amorphous Si₂N₂O functionalized with NH₂ at 1.7/nm², OH at 3.4/nm² and NH at 3.4/nm², reaction O-H* + Si2H6 → O-SiH2(SiH3)* + H2, 1.18 nm² cell; r²SCAN+rVV10 (remark: its edge-sharing tetrahedra may be unusually reactive; one patch of a glass that a learned potential made; the slab has a lower form); interatomic distance across the newly formed Si–O bond in the relaxed product: 1.64 Å
hydrogen-terminated silicon (111) with one Si-H bond per top-layer atom, etch step (*Si)3SiCl + H2O(g) → (*Si)2SiCl(OH) + *SiH (H2O breaking the Si-Si back bond), 1.15 nm² cell; r²SCAN+rVV10; interatomic distance between the newly bonded Si and O atoms in the product: 1.67 Å; interatomic distance between the newly bonded Si and H atoms in the product: 1.51 Å
Si₀.₅Ge₀.₅(100)-(2×1):H (one H per dimer atom), etch step (*Ge)(*GeH)(*Si)SiH + H2O2(g) → (*Ge)(*GeH)SiH(OH) + *Si(OH) (H2O2 breaking the Si-Si back bond), at the Si that starts bonded to H at 1.49, Si at 2.36, Ge at 2.40 and Ge at 2.45 Å, whose 2.36 Å bond breaks, 1.22 nm² cell; r²SCAN+rVV10 (remark: one random arrangement of the alloy); length of the new Si-O bond in the product (shorter of two): 1.68 Å; length of the new Si-O bond in the product (longer of two): 1.69 Å
non-crystalline SiO₂ with 4.1 surface OH per nm², reaction O-H* + Si2H6 → O-SiH3* + SiH4 (first ligand exchange), 1.45 nm² cell; r²SCAN+rVV10 (remark: one patch of a glass that a learned potential made); interatomic distance of the newly created Si-O bond in the reaction product: 1.64 Å
amorphous Al2O3 with 7.2 OH per nm², reaction SiMe(NMe2)3 → SiMe(NMe2)2* + NMe2* (SiMe(NMe2)3 = tris(dimethylamino)(methyl)silane), 1.11 nm² cell; r²SCAN+rVV10 (remark: one patch of a glass that a learned potential made; other bonds change too; the slab has a lower form); interatomic distance across the newly formed Si–O bond in the relaxed product: 1.62 Å; interatomic distance across the newly formed N–Al bond in the relaxed product: 1.82 Å
hydroxylated bixbyite Y2O3(111), with 3.1 bridging OH per nm², reaction O-H* + SiMe3(NMe2) → O-SiMe3* + HNMe2 (first ligand exchange), 1.94 nm² cell; r²SCAN+rVV10; interatomic distance of the newly created Si-O bond in the reaction product: 1.63 Å
non-crystalline Ta₂O₅ with 4.7 surface OH groups per square nanometer, reaction SiMe3(NMe2) → SiMe3* + NMe2* (SiMe3(NMe2) = (dimethylamino)trimethylsilane), 1.27 nm² cell; r²SCAN+rVV10 (remark: one patch of a glass that a learned potential made; the slab has a lower form); interatomic distance across the newly formed Si–O bond in the relaxed product: 1.72 Å; interatomic distance across the newly formed N–Ta bond in the relaxed product: 1.98 Å
β-Si₃N₄(0001) with 6.0 surface OH and 6.0 surface NH species per square nanometre, reaction O-H* + SiMe3(NMe2) → O-SiMe3* + HNMe2 (first ligand exchange), 1.50 nm² cell; r²SCAN+rVV10; interatomic distance of the newly created Si-O bond in the reaction product: 1.66 Å